a collision-limit estimate on r²SCAN-D4//PBE0-D3(BJ) run on gas-phase reaction Co(allyl)(CO)3 → Co(CO)3 + allyl (remark: not checked against measurements) finished: upper limit of log10 k∞ (k∞ in s⁻¹) at 200 °C = -6.0, upper limit of log10 k∞ (k∞ in s⁻¹) at 300 °C = -1.5, upper limit of log10 k∞ (k∞ in s⁻¹) at 400 °C = 1.7
a collision-limit estimate on ωB97M-V//PBE0-D3(BJ) run on the gas-phase reaction ZnFCl → ZnF + Cl (remark: not checked against measurements) finished: upper limit of log10 k∞ (k∞ in s⁻¹) at 200 °C = -30.7, upper limit of log10 k∞ (k∞ in s⁻¹) at 300 °C = -22.5, upper limit of log10 k∞ (k∞ in s⁻¹) at 400 °C = -16.7